First-principles data

Mg3Cd2HgTe6 (space group Cm); HSE06 hybrid DFT; theoretical E$_g$ (direct): 1.791 eV
Ti$_3$MnFe$_2$ (space group P4/mmm, tetragonal); DFT (PBEsol); formation energy from the elements: -0.42 eV/atom
InTiPt$_6$ (space group P4/mmm, tetragonal); PET-MAD-S 1.6 (machine-learned potential); formation energy from the elements: -0.72 eV/atom
AlNbO4 (space group Cmcm); HSE06 hybrid DFT; theoretical E$_g$ (direct): 5.135 eV